Computed values

| Compound | System | Theory | Remark | Principal component of A(¹⁷⁷Hf) with the smallest absolute value [MHz] | ¹⁷⁷Hf principal hyperfine coupling constant (middle by magnitude) [MHz] | Hafnium-177 hyperfine interaction tensor eigenvalue farthest from zero [MHz] |
|---|---|---|---|---|---|---|
| monoclinic hafnium oxide | S at the O position neighboring Zr at the Hf position, charge -1, spin 1/2, on the O site with 3 Hf at a mean 2.08 Å, about C1 symmetry, nucleus: Hf with 6 O at 2.04 to 2.34 Å and 1 S at 2.37 Å, 4.47 Å from the atom with the most spin | HSE | hardly checked against measurements for such a metal; the isotropic part lacks core polarization | 7.59 | 7.76 | 8.99 |